[r²SCAN+U] monoclinic MnNa4O6Te (space group C2): DOS effective mass m_d* of the conduction band = 0.44 m_e, effective density of states in the conduction band at room temperature = 7.4e+18 cm⁻³, energy offset of the next same-spin conduction band = 1.59 eV, m_h* = 28 m_e, hole density-of-states effective mass = 20 m_e, valence band effective density of states N_v at room temperature = 2.2e+21 cm⁻³
[r²SCAN] TlBa2YCu2O7 (space group P4/mmm): DOS effective mass m_d* of the conduction band = 2.7 m_e, effective density of states in the conduction band at room temperature = 1.1e+20 cm⁻³, energy offset of the next same-spin conduction band = 0.00 eV, m_h* = 0.55 m_e, hole density-of-states effective mass = 2.9 m_e, valence band effective density of states N_v at room temperature = 1.3e+20 cm⁻³
[r²SCAN+U] monoclinic Br7Rb4U (space group C2/m): DOS effective mass m_d* of the conduction band = 3.6 m_e, effective density of states in the conduction band at room temperature = 1.7e+20 cm⁻³, energy offset of the next same-spin conduction band = 0.17 eV, energy separation to the opposite-spin conduction band minimum = 0.34 eV, m_h* = 10 m_e, hole density-of-states effective mass = 6.7 m_e
[r²SCAN+rVV10] hexagonal H5InO7P2 (space group P63mc): DOS effective mass m_d* of the conduction band = 0.70 m_e, effective density of states in the conduction band at room temperature = 1.5e+19 cm⁻³, E_CB2 − E_CB1 = 0.07 eV, m_h* = 2.8 m_e, hole density-of-states effective mass = 4.9 m_e, valence band effective density of states N_v at room temperature = 2.7e+20 cm⁻³